DFT results

compound  symmetry  system  method  remark  result
Cs<sub>2</sub>PdH<sub>2</sub>  No. 139  -  HSE06 hybrid DFT  -  elastic constant C44 1.01 GPa; Poisson's ratio (Hill average) 0.347
RuAl<sub>2</sub>  No. 70  (001) surface, t<sub>film</sub> = 6.6 Å  HSE06 hybrid DFT  doubtful  work function 4.34 eV